{"formula": "CH2C* dissociation to CHC* + H* at the (0001) surface of ruthenium", "xc": "harmonic transition-state theory on optB88-vdW//rev-vdW-DF2", "remark": "the same calculation in rev-vdW-DF2 missed its lab check on barriers", "log10 kf(200 °C) in s⁻¹": 4.8, "log10 kf(300 °C) in s⁻¹": 6.3, "log10 kf(400 °C) in s⁻¹": 7.4, "300 °C reverse rate constant per site at unit coverages, log10(k/s⁻¹)": 5.4}
{"formula": "CH3C(O)O* dissociation to CH2C(O)O* + H* at the (111) surface of molybdenum", "xc": "harmonic transition-state theory on RPBE//rev-vdW-DF2", "log10 kf(200 °C) in s⁻¹": 2.4, "log10 kf(300 °C) in s⁻¹": 4.0, "log10 kf(400 °C) in s⁻¹": 5.2, "300 °C reverse rate constant per site at unit coverages, log10(k/s⁻¹)": 2.6}